crystal	space group	theory	remark	calculated energy band gap [eV]
monoclinic PuRb3Cl6	P21/c, no. 14	DFT-HSE06	-	3.78
La3BiO4Br4	Pmm2	DFT-HSE06	-	4.51
triclinic GdCsCl4	P-1, no. 2	DFT-HSE06	-	5.88
orthorhombic DySO4F	Pnma, no. 62	DFT-r2SCAN	4f levels left out	6.94
rhombohedral Ce2SI2	R-3m, no. 166	DFT-HSE06	-	0.00
orthorhombic FeSc2Ge2	Pbam, no. 55	DFT-HSE06	-	0.00
tetragonal PdAgTe	P4/nmm, no. 129	DFT-HSE06	-	0.00
triclinic C12H18ClIrO	P-1, no. 2	DFT-HSE06	-	3.99
orthorhombic CdHgSe2	Pmn21, no. 31	DFT-HSE06	-	0.64
tetragonal PtCs2F5	P4/mmm, no. 123	DFT-HSE06	-	2.60
monoclinic CrMgSi2O6	P21/c, no. 14	DFT-HSE06	-	3.27
monoclinic CH5N7O3	C2/c, no. 15	r2SCAN+rVV10	-	3.86